formula, symmetry, method, a [Å], c lattice constant [Å]
V5Mo, "P-3m1, No. 164", r2SCAN meta-GGA, 4.260, 5.201